Computed values

With HSE06, we obtain for La2PdPtPAsO2 (space group Pmm2) (remark: doubtful: it includes the strain energy of another functional's geometry) an alloy formation enthalpy from the P4mm parent compounds La₂Pd₂PAsO₂ and La₂Pt₂PAsO₂ of -11.13 meV per atom.